DFT results

| Compound | Symmetry | System | Theory | Remark | Surface formation energy [J m-2] |
|---|---|---|---|---|---|
| (010)-oriented orthorhombic Cs2NaInBi2 surface | Ibam | - | r2SCAN | - | 0.10 |
| (10-2)-oriented monoclinic ZrNb3Mn4Si4 surface | Pm | - | r2SCAN | - | 2.49 |
| (001)-oriented tetragonal Ti4Co2Pd3Sn4 surface | P4_2/nmc | - | r2SCAN | - | 1.50 |
| (110)-oriented tetragonal NbB surface | I4_1/amd | - | r2SCAN | - | 3.17 |
| (001)-oriented tetragonal KNbMoO6 surface | P4bm | - | r2SCAN+rVV10 | may be polar | 0.86 |
| (101)-oriented monoclinic TiNb2MoAs4 surface | Pm | - | r2SCAN | - | 1.32 |
| (311)-oriented cubic Mg2CrO4 surface | Fd-3m | - | r2SCAN | may be polar | 1.61 |
| (001)-oriented monoclinic Cs5Ge2TeS6 surface | C2/m | - | r2SCAN | - | 0.13 |
| (101)-oriented tetragonal TaMn surface | P4/nmm | - | r2SCAN | - | 2.49 |
| Mn3Fe4Pd | P4mm | (112) surface | r2SCAN | - | 1.95 |
| (121)-oriented orthorhombic Na2CrN2 surface | Ibam | - | PBEsol | - | 0.67 |
| Ag2TaSbO6 | R-3 | (01-18) surface | r2SCAN | - | 1.08 |
| (112)-oriented tetragonal CrRu4Ga2Al surface | P4/mmm | - | r2SCAN | - | 2.24 |
| (001)-oriented orthorhombic K3Na2SiP3 surface | Cmce | - | r2SCAN | - | 0.20 |
| (213)-oriented tetragonal Cu3VO4 surface | I-42m | - | r2SCAN+U+rVV10 | perhaps lowered by a distortion | 0.81 |
| (10-14)-oriented rhombohedral CsBiTe2 surface | R-3m | - | r2SCAN+rVV10 | - | 0.26 |
| (010)-oriented orthorhombic BaB4O7 surface | Pmn2_1 | - | r2SCAN | - | 0.77 |
| WB4 | Immm | (110) surface | r2SCAN | - | 2.13 |
| (11-21)-oriented hexagonal Th3Fe14Be surface | P-62m | - | r2SCAN | - | 2.00 |
| (201)-oriented tetragonal Fe9Ni2Ir5 surface | P4/mmm | - | r2SCAN | - | 2.45 |
| (10-17)-oriented rhombohedral Y2Co3Ru surface | R-3m | - | r2SCAN | - | 1.69 |
| (010)-oriented monoclinic Ba2Sr2MnFeTaWO12 surface | Cc | - | r2SCAN | - | 1.41 |
| (001)-oriented tetragonal KAgMnTe2 surface | P4/nmm | - | r2SCAN+rVV10 | - | 0.16 |
| (010)-oriented orthorhombic TlAuO2 surface | Cmcm | - | r2SCAN | - | 0.16 |
| BSe2 | Pnma | (011) surface | r2SCAN | - | 0.03 |
| (-121)-oriented triclinic Ti6Ni5Ga surface | P-1 | - | r2SCAN | - | 1.92 |
| (111)-oriented orthorhombic SmGdCrNiSi4 surface | Pmmn | - | r2SCAN | - | 1.54 |
| (11-20)-oriented trigonal AuZn surface | P31m | - | r2SCAN | - | 0.96 |
| (103)-oriented tetragonal CuFe2O2F4 surface | P4_2/mnm | - | r2SCAN+rVV10 | - | 0.98 |
| (101)-oriented orthorhombic FePO4 surface | C222_1 | - | r2SCAN+U | - | 0.79 |
| (110)-oriented cubic Cs2AgScF6 surface | Fm-3m | - | r2SCAN | - | 0.37 |
| (100)-oriented monoclinic CsPdF4 surface | C2/c | - | r2SCAN | - | 0.21 |